(10-10) MgZnSSe surface [P6_3mc, hexagonal], film 3.5 angstroms in thickness | N12-SX | calculated direct band gap: 3.897 eV
In3AlAs4 [P3m1, trigonal] | HSE06 hybrid DFT | calculated direct band gap: 0.815 eV
GaP [P42/mnm] | SCAN+rVV10 | calculated direct band gap: 1.585 eV; vs measured: GaP (zincblende, F-43m): smallest direct gap 2.78 eV (300 K, at zone centre)
CuPdBiSe3 [P2_12_12_1, orthorhombic] | optB88-vdW | calculated direct band gap: 0.432 eV
CsAgS3 [C2/c, monoclinic] | r2SCAN meta-GGA | calculated direct band gap: 1.851 eV
PbN3Br [Pnma, orthorhombic] | HISS | calculated direct band gap: 4.178 eV | harmonic average of the effective mass of holes over crystal directions: 0.693 m0
Te [P212121], (010) surface, 12.7 Å film | HISS+SOC | calculated direct band gap: 1.009 eV; vs measured: bulk Te (P3121): band gap 0.33 eV (298 K)
(010) Cd4ZnS4Te surface [Imm2, orthorhombic], film 8.3 angstroms in thickness | GGA-PBEsol | calculated direct band gap: 0.938 eV
NbMoS3Se [Cm], sheet, 1 layer | HSE06+D3(BJ) | calculated direct band gap: 0.528 eV | highest spin moment of any atom: 0.000 μ_B
(010) SrCa2Te3 surface [Immm, orthorhombic], film 6.4 angstroms in thickness | HSE06 hybrid DFT | calculated direct band gap: 2.842 eV
HgTlCl, (100) film, about 9 Å thick (on the ordered crystal's own axes), with F for the outermost Cl | HSE06 hybrid DFT | calculated direct band gap: 2.305 eV
(110) Mg2Nb2O7 surface [C2/m, monoclinic], film 10.4 angstroms in thickness | HSE06 hybrid DFT | calculated direct band gap: 4.893 eV